Calculated properties

Within MS2, ordered BaPd2PSb0.5As0.5 (space group I4mm) (remark: doubtful: it includes the strain energy of another functional's geometry) is found to have an alloy formation enthalpy from the P4mm parent compounds BaPd2PAs and BaPd2PSb of 8.225 meV per atom.